{"compound": "ordered Sb2Te1.5Se1.5", "space_group": "Cm, monoclinic", "method": "HSE06 with spin-orbit coupling", "HSE06 valence-band-edge Rashba constant [eV Å]": 1.96, "overall proportion of CBM spin polarization along one axis from HSE06 [%]": 51, "E_g^dir − E_g (HSE06+SOC) [eV]": 0.00, "overall single-axis fraction of the VBM spin texture (HSE06) [%]": 55, "valley splitting at the valence band maximum (HSE06) [meV]": 0.000}